When sulfur replacing one silicon atom in the topmost atomic plane of the cobalt/silicon-terminated (100) surface of CoSi (S relaxes off the site) is calculated with rev-vdW-DF2 (remark: this method missed its lab check on pure metals), the E$_{seg}$ (vs. equivalent site 4.4 Å deep, negative when this site is preferred) is -2.04 eV.

When Li in an interstitial site at the intrinsic (111) stacking fault in gallium nitride (space group F$\bar{4}$3m) (charge +1) is calculated with DFT-r2SCAN (remark: not checked against measurements), the minimum segregation energy over sites in the planar fault, for the side of the polar fault on which the defect has the lower energy, negative if bound to the fault is 0.353 eV and the dopant segregation energy at the most favorable site near the fault, taken from the side of the polar fault with the lower dopant energy, negative values meaning segregation is favored is -0.004 eV.

When In on Si's site at the extrinsic stacking fault on (111) in SiC (space group F-43m) (charge -1) is calculated with PBEsol on r²SCAN geometries (remark: not checked against measurements), the dopant segregation energy at the site closest to the fault plane, taken from the side of the polar fault with the lower dopant energy, negative values meaning segregation is favored is 0.088 eV and the dopant segregation energy at the most favorable site near the fault, taken from the side of the polar fault with the lower dopant energy, negative values meaning segregation is favored is -0.027 eV.

When the Ru monovacancy at an I₂-type intrinsic stacking fault on the (0001) plane of ruthenium (space group P6$_3$/mmc) is calculated with PBEsol on r²SCAN geometries (remark: not checked against measurements; the reference site may not be converged), the segregation energy at the site closest to the fault plane (negative = bound) is -0.228 eV.

When Al-site Cd at the (11$\bar{2}$0) prism-plane stacking fault in aluminum nitride (space group P6$_3$mc) (with a shift of 1/2[1-101], charge -1) is calculated with DFT-r2SCAN (remark: not checked against measurements), the segregation energy at the site closest to the fault plane (negative = bound) is -0.502 eV.

We ran DFT-r2SCAN on substitutional Si on the Al sublattice at an anti-phase boundary on (110) in nickel monoaluminide (space group Pm$\bar{3}$m) (with a shift of 1/2[1-11], after sliding sideways from the ideal structure) (remark: not checked against measurements) and found that its segregation energy at the site closest to the fault plane (negative = bound) is -0.187 eV.

When Se_O at the (0001) I2 stacking fault in zinc oxide (space group P6$_3$mc) (charge 0) is calculated with DFT-r2SCAN (remark: not checked against measurements), the segregation energy at the site closest to the fault plane (negative = bound) is -0.120 eV and the change in fault energy per 1% of sites, estimated for a dilute random solid solution is -1.3 mJ/m².

We ran PBEsol on rescaled r²SCAN geometries (VASP) on Zr_In at the (111) CTB in indium phosphide (space group F$\bar{4}$3m) (a rotation twin, charge +1) (remark: not checked against measurements; uncertain by about 0.005 eV from the potential step across the fault) and found that its dopant segregation energy at the site closest to the fault plane, taken from the side of the polar fault with the lower dopant energy, negative values meaning segregation is favored is -0.051 eV.

We ran HSE06 on r²SCAN geometries on Sb_N at the (111) intrinsic stacking fault in boron nitride (space group F$\bar{4}$3m) (charge 0) (remark: not checked against measurements) and found that its segregation energy at the site closest to the fault plane (negative = bound) is -0.386 eV.

When As_Mo at the (112) CTB in molybdenum (space group Im$\bar{3}$m) is calculated with DFT-r2SCAN (remark: not checked against measurements), the segregation energy at the site closest to the fault plane (negative = bound) is -0.177 eV and the minimum segregation energy among sites near the fault, negative if attractive is -0.387 eV.

When Re_Rh at the (111) intrinsic stacking fault in rhodium (space group Fm$\bar{3}$m) is calculated with PBEsol on r²SCAN geometries (remark: not checked against measurements), the segregation energy at the site closest to the fault plane (negative = bound) is -0.123 eV.

We ran HSE06 on r²SCAN geometries (VASP) on Pb_Ge at the (0001) I3 (T2) stacking fault in germanium (space group P6$_3$/mmc) (charge 0) (remark: not checked against measurements) and found that its segregation energy at the site closest to the fault plane (negative = bound) is 0.001 eV.